Simulation summary

Within r²SCAN+rVV10, the etch step (*O)3SiF + CF4(g) → (*O)2SiF2 + *OCF3 (CF4 breaking the Si-O back bond) on OH-functionalized amorphous SiO2 at 4.1 OH/nm² (attack on the 1.63 Å bond of the Si with pre-reaction bonds to F (1.58 Å) and O (1.60, 1.61, 1.63 Å), in a cell of 1.45 nm²) (remark: one patch of a glass that a learned potential made; one site of one small amorphous model; the reference surface relaxed to a lower form; the surface is metastable, as it has a lower form; so low a frequency is only rough) is found to have a transition-state imaginary frequency ν‡ (lower limit) of 104 1/cm.